First-principles data

We ran DD-r2SCAN on a Sc substitutional on Ga complexed with a Li substitutional on Ga in wurtzite GaN (net magnetization 1 μB (q = -1), 0 μB (q = -2)) (remark: such barriers missed their lab check, and real ones can be far lower) and found that its classical electron capture barrier at charge -1 from the configuration coordinate diagram is 0.65 eV, its Marcus electron-capture barrier, q = -1 is 0.84 eV and its non-radiative hole-capture barrier by Marcus theory, starting from charge state -2 is 0.17 eV.
We ran r2SCAN molecular dynamics on one impact of a neutral 50 eV Ar atom on substrate-free single-layer h-BN (incident at 30° from the normal, on a line that passes 1.01 Å from N at the top and 0.24 Å from B at the top, slab at 0 K) (remark: not checked against measurements; one trajectory, not a mean) and found that its number of the slab's bonds left broken between the atoms that remain, after relaxing is 0.00.
When a regular Si-Si bond with added H (charge -1; 0.3 Å into the amorphous SiO2 from the interface; nearest its centre are Si at 1.4 Å, Si at 1.8 Å and O at 1.9 Å) in a stack of SiO2/Si(001) stack is calculated with PBEsol on HSE06 geometries (remark: atoms' shifts narrowly missed their lab check; one small model of the interface; the passivant doesn't stay bonded at the defect), the Si 2p ΔBE due to the defect (initial state, single atom, r = 1.4 Å from the defect centre) is -0.37 eV, the Si 2p ΔBE due to the defect (initial state, single atom, r = 1.8 Å from the defect centre) is -0.36 eV, the O 1s ΔBE due to the defect (initial state, single atom, r = 1.9 Å from the defect centre) is -0.42 eV, the O 1s ΔBE due to the defect (initial state, single atom, r = 2.3 Å from the defect centre) is -0.38 eV, the Si 2p ΔBE due to the defect (initial state, single atom, r = 2.5 Å from the defect centre) is -0.50 eV and the O 1s ΔBE due to the defect (initial state, single atom, r = 2.8 Å from the defect centre) is -0.33 eV.
When a Cd substitutional on Zr in monoclinic ZrO2 (net magnetization 2 μB (q = +2), 1 μB (q = +1)) is calculated with HSE (remark: the same atoms are lower as another defect; from an extrapolated curve; such values missed their lab check), the E_rel (q = +2, from the q = +1 geometry) is 1.08 eV and the dimensionless Huang–Rhys coupling constant S for the defect relaxing in charge state +2 from its charge +1 geometry is 30.
We ran ωB97M-V/SMD//B3LYP-D4 on the oxidation of the SiGe model compound SiH(GeH3)(OH)–H at the Si–H bond with HO2⁻ in aqueous solution (multistep oxidation in 1 M etchant with 3 extra explicit solvent waters) (remark: this method missed its lab check; probably too high, as this functional overestimates saddles with a long O-O bond) and found that its maximum Gibbs energy rise from the reactants or any minimum to a later transition state at 25 °C is 63.4 kJ mol⁻¹, its log10 of the Eyring rate constant per bond (s⁻¹) at 25 °C and 1 M etchant is 1.7 and its log10 k_Eyring (second order, per bond, k in L mol⁻¹ s⁻¹, dilute limit, 25 °C) is 3.6.
When interstitial H complexed with an In substitutional on Hf in monoclinic HfO2 (space group P2_1/c, monoclinic) (charge-state-specific ground-state geometry) is calculated with r²SCAN (remark: not checked against measurements), the lowest eigenvalue of the elastic dipole tensor in charge state 0 (positive for lattice expansion) is 2.5 eV, the median of the three elastic dipole tensor eigenvalues for the defect with charge 0 (positive when the crystal tends to expand) is 5.3 eV and the highest principal component of the elastic dipole tensor, P_max (charge state 0, positive for expansion of the host) is 8.7 eV.
We ran LAK on r2SCAN geometries on a Zn atom (bonded to 4 O; 2.52 Å from the defect) at interstitial H (charge -1; as a hydroxyl; nearest metals Ga at 2.5 Å, Zn at 2.5 Å, Zn at 2.5 Å, Zn at 2.6 Å and Ga at 2.7 Å) in amorphous Ga-Zn-O with Ga:Zn = 2:1 (remark: such values missed their lab check; a learned potential made the glass; metals trap two of the electrons; includes a lasting rearrangement of the glass) and found that its C_Q(⁶⁷Zn) is 22.8 MHz.
We ran RPBE on Mg substituting for Cu at the Σ5 (310)[001] symmetric tilt grain boundary in θ-CuAl2 (areal solute density 1.1 atoms/nm²) (remark: not checked against measurements; may include another fault beside the boundary) and found that its E_seg at the most stable site vs. the same site type in bulk CuAl2 (negative if bound) is -0.21 eV.
We ran LAK on r2SCAN geometries on a Ga atom (bonded to 4 O and 1 H; to 4 O without the defect; 1.74 Å from the defect) at interstitial H (charge -1; as H on metal; nearest metals Zn at 1.6 Å, Ga at 1.7 Å, Zn at 3.0 Å, Ga at 3.2 Å and In at 3.3 Å) in amorphous phase of InGaZnO4 (3 K/ps quench) (remark: such values missed their lab check; a learned potential made the glass; usually not the lowest form at this charge; the sign means little, as η is near 1) and found that its ⁷¹Ga QCC (C_Q) is 13.4 MHz.
When an ordered monolayer of the thiol C6HF5S (R-SH → RS* + ½ H2, R = pentafluorophenyl) on (110) face of bare molybdenum (1-molecule cell, 2.86 molecules/nm²) is calculated with rev-vdW-DF2 (remark: not checked against measurements), the substrate work function before coating is 4.87 eV.
When the sublimation 1/3 Ag3(C8H10F3N2)3(s) → AgC8F3H10N2(g) (C8H10F3N2 has SMILES CC(C)(C)c1cc(C(F)(F)F)[n-]n1) (molecular crystal, space group P21/c, 4 formula units per primitive cell, an ordered model of a disordered crystal) is calculated with r2SCAN+rVV10//rev-vdW-DF2 (remark: the same calculation in rev-vdW-DF2 missed its lab check on differences between like compounds), the ΔE_sub (static, no vibrations) is 300.7 kJ mol⁻¹ and the enthalpy of sublimation at 298 K, estimated as the static sublimation energy minus 2RT is 295.7 kJ mol⁻¹.
When interstitial H in a non-crystalline In-Ga-Sn mixed oxide (In:Ga:Sn = 4:1:1 by moles of metal) (structure 6, 155 atoms per cell) is calculated with HSE (remark: a learned potential made the glass; not checked against measurements; the RPA puts such levels lower in energy), the conduction band minimum minus the (+1/-1) transition level from the lowest formation energy over sites in each charge state (only the hydride included for -1) is -1.42 eV and the (+1/-1) charge transition level below the conduction band minimum, between the most stable site of each charge state is -0.80 eV.
We ran harmonic transition-state theory on r2SCAN+rVV10//rev-vdW-DF2 on Rh(CH2CHCH2)2(ads) → Rh(CH2CHCH2)(ads) + CH2CHCH2(ads) on Rh(100) (remark: the same calculation in rev-vdW-DF2 missed its lab check on barriers) and found that its log10(kf/s⁻¹) at 200 °C is 9.5, its log10(kf/s⁻¹) at 300 °C is 10.1, its log10(kf/s⁻¹) at 400 °C is 10.5 and its log10 kb (s⁻¹ per site, unit coverages) at 300 °C is 9.4.
When adsorbed Al(CH3)I2 splitting into adsorbed AlI2 and CH3 on the η2-CuAl(001) slab (Al/Cu-terminated, axes b < c < a) is calculated with rev-vdW-DF2 (remark: this method puts whole depositions too far uphill), the surface reaction energy ΔE, each adsorbate in its own cell is 0.18 eV.
When an O atom (bonded to 3 In; 2.62 Å from the defect) at an O vacancy holding one H (charge +1; as H on metal; the missing O was bonded to 4 In; nearest metals In at 2.2 Å, In at 2.3 Å, In at 2.3 Å, In at 2.4 Å and In at 3.6 Å) in amorphous In-Ga-O with In:Ga = 3:1 is calculated with LAK on r2SCAN geometries (remark: such values missed their lab check; a learned potential made the glass), the ¹⁷O NMR quadrupolar coupling parameter C_Q is 4.98 MHz.
We ran ωB97M-V with measured sublimation enthalpies and rev-vdW-DF2's formation energy of the solid on the reaction 5 Al(CH3CH(CH2)CH3)3(g) + NiCp2(g) → NiAl3(s) + 2 Al(CH3CH(CH2)CH3)2Cp(g) + 11 CH3C(CH2)CH3(g) + 11/2 H2(g) (remark: this method missed its lab check) and found that its change in enthalpy on reaction, ΔH, at 298 K is 4.46 eV.
When the etch step (*F)(*NH)AlF2 → the surface without it + AlF3(g) (AlF3 leaving; once the site has reacted with 3 HF) on bare AlN(10-10) (0.93 nm² cell) is calculated with HSE06-D3(BJ)//r2SCAN+rVV10 (remark: not checked against measurements), the desorption energy of the gas-phase product is 4.11 eV.
When the reaction Ti(CH3)2Cp2* + H* → Ti(CH3)Cp2* + CH4* on Si-terminated TiSi(210) (axes b < c < a) is calculated with harmonic transition-state theory on optB88-vdW//rev-vdW-DF2 (remark: the same calculation in rev-vdW-DF2 missed its lab check on barriers), the log₁₀(k1/s⁻¹), forward step, per site with θ = 1 for each adsorbed reactant, T = 200 °C is 2.6, the log₁₀(k1/s⁻¹), forward step, per site with θ = 1 for each adsorbed reactant, T = 300 °C is 4.5, the log₁₀(k1/s⁻¹), forward step, per site with θ = 1 for each adsorbed reactant, T = 400 °C is 5.9 and the log10 kb (s⁻¹ per site, unit coverages) at 300 °C is -3.1.
When an excess oxygen atom in a-Pd80Si20 (in one cell, at the highest saddle of the easiest endless path, with nearby atoms Pd 2.13, Pd 2.15, Pd 2.24, Pd 2.24, Pd 2.61, Pd 2.64 Å away, without zero-point energy) is calculated with RPBE on rescaled r2SCAN geometries (remark: not checked against measurements; for H in metallic glasses such barriers are mostly above the measured ones; a learned potential made the glass), the permeation activation energy EP per atom relative to O2 gas in its triplet state is 1.03 eV and the diffusivity activation energy (Ea) is 1.31 eV.
When an extra O atom in amorphous Ni55W45 (in one cell, at the most stable site, with nearby atoms W 2.07, W 2.07, Ni 2.09, W 2.09, W 2.23 Å away) is calculated with r²SCAN (remark: a most stable site has a host atom moved to another place, and a lower one may have been missed; a learned potential made the glass), the Bader atomic charge q(O) is -1.23 e, the approximate volume change per added O atom is 5.2 Å^3 and the greatest distance moved by a host atom (one of the nickel atoms) is 3.25 Å.
When the reaction SiH3* → SiH2* + H* (decomposition of an adsorbed fragment; the group's H moves to a surface Ge atom that is three or more bonds from its site, and its Si atom bonds to a surface Ge atom that is two bonds from its site) at the two atoms of one dimer (Ge-SiH3 and Ge-H) on otherwise clean Ge(001)-2×1, strained by +1.5% in its plane (2.64 nm² cell) is calculated with r2SCAN+rVV10 (remark: other bonds change too; the saddle covers only part of the step), the transition-state interatomic distance of the H–Ge bond made in the reaction is 1.63 Å, the transition-state interatomic distance of the Si–Ge bond made in the reaction is 5.16 Å, the TS bond length of the Si–H bond that is cleaved is 1.91 Å and the lower bound on ν_imag at the transition state is 391 cm-1.
We ran rev-vdW-DF2 on H-adatom-decorated Co_W in isolated 1L 2H-WSe2 (remark: such values missed their lab check) and found that its double acceptor level (1−/2−) above Ev is 1.96 eV, its double acceptor level (1−/2−) below Ec is -0.36 eV and its position of the -1/-2 defect transition level relative to E_vac is -3.36 eV.
When Mn-substituted InGaZnO4 (R3m, 11.1% of the Zn sublattice, 1.4×10²¹ cm⁻³) (Ga and Zn on separate crystal planes, periodically arranged neutral dopants, cell fixed to the undoped r2SCAN one, spin-orbit interaction omitted) is calculated with LAK on r2SCAN geometries (remark: not checked against measurements; the valence band edge is ill-defined), the computed average energy above EV of the second-lowest majority-spin defect band in the gap is 1.25 eV, the computed bottom of the second-lowest in-gap impurity band in the majority-spin channel, referenced to the valence band maximum is 1.19 eV, the computed second-lowest majority-spin in-gap impurity band, top above E_VBM is 1.31 eV, the occupation of the second majority-spin in-gap impurity band counted up from the lowest is 100 %, the Mn projection of the second majority-spin impurity band up from the bottom of the gap is 70 % and the percentage of the second-lowest-energy majority-spin dopant-induced gap band residing on atoms next to manganese is 21 %.
When β-Ga2O3 (space group C2/m) doped with 1.6×10²¹ cm⁻³ P (4.17% substitution on the Ga sublattice) (q = 0 dopants repeated periodically, site bonded to 4 O, r2SCAN lattice constants of the undoped host, Cₛ site symmetry) is calculated with r²SCAN (remark: not checked against measurements; another form is close in energy, and other methods may prefer it), the strain along the a axis on full cell relaxation is -0.259 %, the relative change in the b lattice constant if the cell were allowed to relax is -0.331 %, the strain perpendicular to the a–b plane if the cell were allowed to relax is 1.254 %, the linear lattice dilation per unit dopant density is 1.39 Å^3 and the computed strain-induced band-gap shift (dopant lattice strain only) is -0.068 eV.
When a Ni substitutional on Ti in anatase TiO2 (net magnetization 0 μB (q = 0), 1 μB (q = -1)) is calculated with HSE (remark: the same atoms are lower as another defect; such values missed their lab check), the FWHM at 0 K of the luminescence from electron capture by a centre of charge 0 is 0.61 eV.
When an O atom (bonded to 1 In, 1 Ga and 1 Zn; 2.82 Å from the defect) at interstitial H (charge -1; as H on metal; nearest metals In at 1.8 Å, In at 1.9 Å, In at 2.7 Å, In at 3.0 Å and Zn at 3.2 Å) in amorphous In-Ga-Zn-O (In:Ga:Zn = 3:2:1) is calculated with HSE06 on r2SCAN geometries (remark: such values missed their lab check; a learned potential made the glass; usually not the lowest form at this charge), the ¹⁷O NMR quadrupolar coupling parameter C_Q is 5.56 MHz.
We ran rev-vdW-DF2 on an ordered monolayer of the amine C12H27N (R-NH2 → RNH2*, R = dodecyl) on bare tetragonal SrTiO3(001), TiO2-ended (3-molecule cell, 4.95 molecules/nm²) (remark: this kind of calculation missed its lab check) and found that its SAM thickness (uncoated surface's top atom to molecules' top atom, H atoms excluded) is 15.7 Å.
We ran HSE06 ΔSCF on r2SCAN geometries on interstitial H complexed with a Cd vacancy in sphalerite-type CdTe (charge -1, atom: Te with 3 Cd at 2.78 to 2.79 Å, 2.6 Å from the defect) (remark: such values missed their lab check, which had only other elements) and found that its Te 3d core-level binding energy shift from the defect-free crystal is -0.73 eV.
We ran TASK on vacant As site near the boundary between HfO2 and GaAs(110) (interface 1 (HfO2 on the upper (110) face of GaAs), 3.1 Å into GaAs, bonded to 4 Ga) (remark: one site in one model; shallow levels aren't counted; the defect moves or rebonds away from this site) and found that its charge state with minimum formation energy at the GaAs VBM is 1 e and its lowest-energy charge state with the Fermi level at the GaAs CBM is -3 e.
We ran r2SCAN+rVV10 on the band of the Si-O stretch of OH bonded to Si (mixed with the bend of OH bonded to Si; motion of the slab's own bonds; 6 modes per cell) at the reacting site before the step O-H* + HfCp(NMe2)3 → O-Hf(C5H5)(NMe2)2* + HNMe2 on α-cristobalite SiO2(101) with 4.9 single silanols per nm² (1.6 nm² cell) (remark: such values missed their lab check in r2SCAN+rVV10) and found that its lowest harmonic normal-mode frequency within the band is 890 cm-1, its harmonic frequency ω of the band's highest-frequency mode is 956 cm-1, its harmonic infrared absorption frequency for surface-normal polarisation is 921 cm-1 and its ω_harm (E ∥ surface) is 913 cm-1.
When a H substitutional on O in alpha-Al2O3 (q = -2, S = 1/2, H relaxed into an interstitial-vacancy-like geometry, no electron-phonon scattering, orientational average) is calculated with PBEsol (partly with r2SCAN force constants) + T-matrix and Boltzmann transport (remark: the same calculation in r2SCAN missed its lab check on dopants that give free carriers; the defect's scattering is probably a little low; leaves out scattering by the defect's spin or reorientation), the number density of defects degrading the 300 K lattice thermal conductivity by 10% is 1.4e+19 per cm³ and the number density of defects degrading the 300 K lattice thermal conductivity by 50% is 2e+20 per cm³.
We ran RPBE on grain-boundary diffusion of Al in the fcc Ir Σ5 (001) twist boundary (remark: the same calculation in r2SCAN missed its lab check) and found that its sum of migration energy along [310] and any defect formation energy is 2.16 eV, its sum of migration energy along [-130] and any defect formation energy is 2.18 eV, its change in diffusion activation energy from bulk to boundary (direction of lowest activation energy) is -1.69 eV and its activation enthalpy of s·δ·Dgb relative to volume diffusion, lowest-energy direction is -1.90 eV.